First-principles data

Li2MgTiO4 (#119) by DFT-HSE06 -> computed smallest direct gap 3.598 eV
SrSeO3(100) surface (#62), film 6.2 angstroms in thickness by DFT-HSE06 -> computed smallest direct gap 5.686 eV